crystal	symmetry	method	result
Cs2K4Be2O5	C2/m	r2SCAN shifted to the HSE06 gap	index of refraction for b-polarized light (589 nm) 1.74; refractive index at 589 nm at 36° to the c axis 1.74; RI at 589 nm (vibration direction 31° from a) 1.77
Na2CeCuCl8	P-1	r2SCAN+rVV10 shifted to the HSE06 gap	RI at 589 nm (vibration direction 40° from a) 1.85; refractive index at 589 nm for light polarized at 38° to b 2.03; refractive index at 589 nm at 26° to the c axis 2.11
Bi2MoSbO8	Cmmm	r2SCAN+U shifted to the HSE06 gap	RI at 589 nm (along a) 3.09; index of refraction for b-polarized light (589 nm) 2.49; RI at 589 nm (along c) 2.74
RhF6 (rhodium hexafluoride)	Pnma	r2SCAN+rVV10 shifted to the HSE06 gap	RI at 589 nm (along a) 2.29; index of refraction for b-polarized light (589 nm) 2.25; RI at 589 nm (along c) 2.28
LaCeAsO2	I4mm	r2SCAN shifted to the HSE06 gap + spin-orbit coupling	ordinary-ray index of refraction at a wavelength of 589 nm 1.91; RI at 589 nm (along c) 1.94
Nd4Si3S12	R3c	r2SCAN shifted to the HSE06 gap	ordinary-ray index of refraction at a wavelength of 589 nm 2.59; RI at 589 nm (along c) 2.60
LaAgTe2	P21/c	r2SCAN+rVV10 shifted to the HSE06 gap	RI at 589 nm (vibration direction 18° from a) 3.73; index of refraction for b-polarized light (589 nm) 4.01; refractive index at 589 nm at 12° to the c axis 4.05
C16H20N2	P21/c	r2SCAN+rVV10 shifted to the HSE06 gap	index of refraction for b-polarized light (589 nm) 1.74; RI at 589 nm (vibration direction 30° from a) 1.82; refractive index at 589 nm at 28° to the c axis 1.95
Fr2Cd2O3	C2/m	r2SCAN shifted to the HSE06 gap	refractive index at 589 nm at 21° to the c axis 2.13; index of refraction for b-polarized light (589 nm) 2.36; RI at 589 nm (vibration direction 14° from a) 2.37
TlIBr2	R-3m	r2SCAN+rVV10 shifted to the HSE06 gap	ordinary-ray index of refraction at a wavelength of 589 nm 1.91; RI at 589 nm (along c) 2.90
Li2SmSbSe4	P2/m	r2SCAN shifted to the HSE06 gap	RI at 589 nm (vibration direction 8° from a) 3.38; index of refraction for b-polarized light (589 nm) 3.70; refractive index (589 nm, nearly ⊥ ab plane) 3.77
Na2Ca3US6	C2/m	r2SCAN shifted to the HSE06 gap	refractive index at 589 nm for light polarized at 10° to b 2.13; RI at 589 nm (vibration direction 15° from a) 2.13; refractive index at 589 nm at 8° to the c axis 2.18